Computed values

PET-OMat-S+D3(BJ) (machine-learned potential) run on Cd4Se3Te (P3m1), -1.5% uniaxial strain along [0001] (remark: without LO-TO splitting) finished: maximum zone-center phonon frequency (no LO-TO splitting) = 194 1/cm